A neutral Be-on-As antisite in BeGePAs in I212121 (64-atom cell, from the pure elements) was studied in PBEsol, where its formation energy equals 2.86 eV.
Ca2LaAg2Al7 in R-3m, rhombohedral was studied in r2SCAN+rVV10 (remark: doubtful: it includes the strain energy of another functional's geometry), where its formation energy referenced to the R-3m phases of Ca3Ag2Al7 and La3Ag2Al7 equals -0.574 meV atom⁻¹.
Ta2Mn2NbNi in C2/m was studied in HSE06, where its volume equals 14.1 Å³/atom.
Within PBEsol, V2Ru3Ir3 in P-6m2 is found to have a density of electronic states g(E) within roughly 0.4 eV on either side of the Fermi level of 1.046 states/eV per atom.
Within MS-PBEl, neutral C at an interstitial site in La6PtSe3S2 in P-1, triclinic (36-atom host supercell) is found to have a density of electronic states g(E) within roughly 0.4 eV on either side of the Fermi level of 0.536 states/eV per atom.
Ni5SnAs2 in Immm, orthorhombic was studied in r2SCAN, where its cell parameter a equals 3.696 Å, its lattice parameter b equals 5.200 Å, its unit cell dimension c equals 11.18 Å, its crystal density equals 8.691 g/cm³, its mean nearest-neighbour (NN) spacing equals 2.357 Å and its closest atom–atom distance equals 2.321 Å.
Zr at the Hf position in NaLaHf2O6 in Imm2, orthorhombic (site fraction 1/8) was studied in HSE06, where its theoretical widest band gap in the vicinity of the Fermi level equals 5.567 eV and its theoretical ε(lowest unoccupied) − ε(highest occupied) equals 5.567 eV.
Within vdW-DF-C09, a (10-10) film of TiCoGe (about 10 Å thick (on the ordered crystal's own axes)) is found to have a density of electronic states g(E) within roughly 0.2 eV on either side of the Fermi level of 1.082 states/eV per atom.
Within HSE06, Au at the Pt position (11-fold site) in Pt2Ge in P31m, trigonal (site fraction 1/18) is found to have a density of electronic states g(E) within roughly 0.4 eV on either side of the Fermi level of 0.124 states/eV per atom.
Within HSE06+D3(BJ), VPt2SSe5 in Cm, monoclinic is found to have a net spin moment of 0.11 Bohr magnetons per atom.
Sc4Pt2AuAg in R-3m, rhombohedral was studied in r2SCAN, where its density of electronic states g(E) within roughly 0.4 eV on either side of the Fermi level equals 0.658 states/eV per atom.
Within PBEsol, Ni3Cu5In4 (10-10) in P-3m1, trigonal (thickness t = 7.4 Å) is found to have a density of electronic states g(E) within roughly 0.2 eV on either side of the Fermi level of 0.568 states/eV per atom.